Simulation summary

DFT-r2SCAN run on BaLa3In2 [Pm] finished: Ba 5d partial density of states at the Fermi level per eV per Ba atom = 0.32, La 5d partial density of states at the Fermi level per eV per La atom = 0.68, La 4f partial density of states at the Fermi level per eV per La atom = 0.072, In 5s partial density of states at the Fermi level per eV per In atom = 0.013, In 5p partial density of states at the Fermi level per eV per In atom = 0.34
DFT-r2SCAN run on cubic Mg6Si2N [Fm-3m, #225] finished: real dielectric function ε1(633 nm) = 22, Im(ε) at 633 nm = 32
r²SCAN+rVV10 shifted to the HSE06 gap run on orthorhombic Cs3InI4 [Cmmm, #65] finished: photon energy hν at the 1 per micron onset of direct absorption = 3.79 eV, computed absorption threshold measured from the band-gap energy = 0.12 eV, photon energy hν at the 10 per micron onset of direct absorption = 4.22 eV, direct-transition absorption coefficient α(589 nm) = 0.00 per μm, photovoltaic efficiency limit of a 0.5 μm film from direct optical transitions = 0.3 %
r²SCAN+rVV10 run on Fr2LuAgBr6 [Fm-3m] finished: m*_DOS (electrons) = 0.28 m₀, Nc at 300 K = 3.7e+18 per cm³, energy of the next conduction band above the lowest one = 0.88 eV, hole effective mass mh* = 0.87 m₀, valence-band density-of-states effective mass = 7.0 m₀, effective valence band density of states (300 K) = 4.7e+20 per cm³
r²SCAN+rVV10 run on orthorhombic Rb2LiCuCl4 [Fddd, #70] finished: 4p-projected electron count per Rb site in the occupied bands = 6.0, occupied Rb 4p band centre relative to the VBM = -11.01 eV, 3d-projected electron count per Cu site in the occupied bands = 9.9, occupied Cu 3d band centre relative to the VBM = -0.60 eV, 3p-projected electron count per Cl site in the occupied bands = 5.7, occupied Cl 3p band centre relative to the VBM = -3.66 eV
r²SCAN shifted to the HSE06 gap run on tetragonal NaCu2AsSe4 [I-42m, #121] finished: refractive index perpendicular to the c axis at 589 nm = 2.96, index of refraction for c-polarized light (589 nm) = 2.37
DFT-r2SCAN run on tetragonal Y2Au2Zn [P4/mbm, #127] finished: dNN(Au–Au) = 2.87 angstrom, dNN(Y–Au) = 2.87 angstrom, dNN(Au–Zn) = 3.01 angstrom
DFT-r2SCAN run on orthorhombic La2Pt3Sb [Fmmm, #69] finished: bare Drude plasma energy = 1.73 eV, minimum unscreened plasma energy over polarizations = 1.59 eV, lowest volume plasmon energy Ep = 12.24 eV, percentage of solar radiation absorbed by an opaque slab = 46 %, visible light transmittance of a 10 nm film = 26 %, hyperbolic bandwidth = 0.00 eV